Computed values

WTaNbC3 (P3m1) by DFT-LDA → density of states N(E) averaged over approximately E_F ± 0.2 eV 0.390 states/eV per atom